Computed values

When SnO [Pmn2_1] is calculated with PBE+D3(BJ), the lattice parameter along the a axis is 3.351 angstrom, the mass per unit volume is 6.034 g/cm³, the average nearest-neighbor distance is 2.153 angstrom and the shortest O–neighbor distance in the first coordination shell is 2.153 angstrom. Experimentally, SnO (tP4, P4/nmm) has a density of 6.45 g/cm³.
When a two-dimensional crystal of AsSbSTe2 (-2% in-plane biaxial strain) is calculated with DFT-PBE, the average nearest-neighbor distance is 2.844 angstrom, the geometric thickness (center to center of the outermost atoms) is 6.794 angstrom, the shortest Sb–neighbor distance in the first coordination shell is 2.888 angstrom and the largest Sb–ligand distance in the first coordination shell is 2.948 angstrom.